DFT results

Crystal & Symmetry & System & Method & Remark & Result \\
\hline
InGaZnO4 & P2/m & Se on O's site, Ga and Zn ordered in rows, charge +1, spin 1/2, on the O site with 2 Ga and 2 Zn at a mean 2.03 Å, about Cs symmetry, nucleus: O with 2 Ga at 1.88 Å and 1 Zn at 2.03 Å, 2.92 Å from the atom with the most spin & DD-PBE0 on HSE06 geometries & this charge is never the stable one & Fermi contact hyperfine coupling a_iso of ¹⁷O -22.0 MHz; anisotropic part b of the ¹⁷O hyperfine interaction (A∥ = a_iso + 2b) -7.29 MHz; ¹⁷O CQ 6.39 MHz; net spin within the atom's Voronoi cell 0.042 electrons \\
SiOCH, modeled as methylated amorphous SiO2 with 2.8 Si-CH3 and 1.4 OH per nm² & - & reaction O-H* + CoCp2 → O-Co(C5H5)* + CpH (CoCp2 = bis(cyclopentadienyl)cobalt), cell footprint 1.45 nm² & rev-vdW-DF2//r2SCAN+rVV10 & r2SCAN+rVV10 missed its lab check on barriers; a spin crossing wasn't calculated; one patch of a glass that a learned potential made; the slab may have a lower form & surface reaction barrier starting from the adsorbed state 1.19 eV; transition-state energy relative to the separated reactants 0.58 eV \\
reaction PhEt* + O* → cyclo[C(CHCH3)CHCHCHCHCH]* + OH* on Mo(111) & - & PhEt: ethylbenzene & rev-vdW-DF2 & not checked against measurements & reaction energy with each species adsorbed separately 0.09 eV \\
amorphous HfO2 surface bearing 6.7 OH groups per nm² & - & reaction OH* + PhPO3H2 → C6H6O3P* + H2O (with further changes of bonds; PhPO3H2 = phenylphosphonic acid), cell footprint 1.19 nm² & optB88-vdW//r2SCAN+rVV10 & r2SCAN+rVV10 missed its lab check on barriers; one patch of a glass that a learned potential made & surface reaction barrier starting from the adsorbed state 0.12 eV; transition-state energy relative to the separated reactants -1.95 eV \\
a-Al2O3 with 7.2 F/nm² & - & reaction aniline → NHPh* + H* (by N-H scission), cell footprint 1.11 nm² & optB88-vdW//r2SCAN+rVV10 & r2SCAN+rVV10 missed its lab check on barriers; includes a rearrangement of the surface; one patch of a glass that a learned potential made; the slab has a lower form & surface reaction barrier starting from the adsorbed state 1.84 eV \\